First-principles data

- monoclinic Nb$_6$TaC$_3$N$_4$ (Cm): vdW-DF-cx density of electronic states g(E) within roughly 0.4 eV on either side of the Fermi level 0.481 states/eV per atom
- tetragonal Ga$_2$V$_6$C (I4/mmm), neutral vanadium-on-Ga antisite defect, 36-atom cell: TASK (remark: doubtful: the average over energy may be far from the value at the Fermi level itself, and can even change the other way) density of electronic states g(E) within roughly 0.4 eV on either side of the Fermi level 0.704 states/eV per atom